We ran GGA-PBEsol on Al [Fm-3m] (under a constant hydrostatic pressure of 8 GPa, in tension along [111], other stresses relaxed, stress and strain counted from the hydrostatic state) and found that its true tensile stress σ at ε = 15% is 14.8 GPa and its true tensile stress σ at ε = 17.5% is 16.1 GPa.
We ran GGA-PBEsol on copper replacing nickel in AlNi [Pm-3m] (remark: not checked against measurements) and found that its relative formation energy of Cu (most stable site = 0) under extreme Ni-rich conditions, at which a native defect forms at no energy cost is 0.75 eV, its relative formation energy of Cu (most stable site = 0) under extreme Al-rich conditions, at which a native defect forms at no energy cost is 0.00 eV and its defect formation energy relative to the lowest-energy Cu site, with chemical potentials halfway between their extremes is 0.00 eV.
We ran r²SCAN on a vacancy of O next to a vacancy of O in wurtzite ZnO [P63mc] (net spin 0 μB at charge +2 and 1 μB at charge +1) (remark: one charge is never the lowest (negative U); this method missed its lab check) and found that its charge-state transition level (2+/1+) referenced to the VBM is 1.12 eV and its charge-state transition level (2+/1+) under the CBM is 0.14 eV.
When an O atom (bonded to 3 Hf at 2.02 to 2.17 Å; 4.4 Å into the monoclinic HfO2(010) from the electrode's outer plane) in a stack of monoclinic HfO2(010) between Mo(110) electrodes is calculated with r2SCAN ΔSCF (remark: atoms' shifts narrowly missed their lab check; one small model of the interface; the shift's zero is unsure by a few tenths of an eV), the EB − ⟨EB⟩ for O 1s (average taken in monoclinic HfO2(010), 3–5.5 Å from the metal) is -0.37 eV.
We ran rev-vdW-DF2 on an ordered monolayer of the phosphonic acid C12H27O3P (R-PO(OH)2 → RPO3H* + H*, R = dodecyl, H* on a surface anion) on pristine m-HfO2(-111) (remark: this kind of calculation missed its lab check; at one density or more, a proton has passed between the heads, so the equation gives their average form; at one density or more, protons moved, so the layer isn't quite the equation's product) and found that its grafting density that minimizes the energy per molecule (candidates 2.29 and 4.58) is 2.29 molecules/nm².
When the gas-phase dissociative ionization e⁻ + GaClBr2 → GaBr2 + Cl⁺ + 2 e⁻ is calculated with CCSD(T)//ωB97X-D3(BJ) (remark: not checked against measurements), the thermochemical threshold Eth(0 K) is 16.99 eV.
We ran HSE06 ΔSCF on r2SCAN geometries on a metal with a share of the trapped electrons at an O vacancy holding one H (charge -1; with two electrons trapped on metals) in amorphous InGaZnO4 quenched at 3 K/ps (remark: not checked against measurements; a learned potential made the glass; without the cell's charged background, about 0.2 eV higher per unit of positive charge; some sites may ionize in a larger cell; some sites include a lasting rearrangement of the glass; most sites are probably less stable than at charge +1) and found that its avg. ΔBE(In 3d) (16 In sites, vs. mean In BE of the defect-free film) is -0.37 eV, its ΔEB(In 3d) relative to the In average in the defect-free film (minimum of 16 In sites) is -0.67 eV, its highest In 3d core-level shift among 16 In sites, relative to the mean In 3d binding energy of the defect-free film is -0.01 eV, its mean In 3d core-level binding-energy shift over the 4 sites bonded to 3 O (relative to the In mean in the defect-free film) is -0.26 eV, its mean In 3d core-level binding-energy shift over the 4 sites bonded to 4 O (relative to the In mean in the defect-free film) is -0.48 eV and its mean In 3d core-level binding-energy shift over the 4 sites bonded to 5 O (relative to the In mean in the defect-free film) is -0.53 eV.
We ran r2SCAN+rVV10 on CoCp2 adsorbed on bare α-Al2O3(0001) (coverage 0.73 per nm², intact) (remark: partly dissociated, with a bond stretched by over 18%; a dense layer's value rather than a lone molecule's) and found that its adsorption-induced deformation energy of the surface is 1.85 eV, its adsorbate preparation energy is 4.47 eV, its interaction energy of the deformed adsorbate and surface is -8.15 eV and its change in nonlocal dispersion energy on adsorption is -0.71 eV.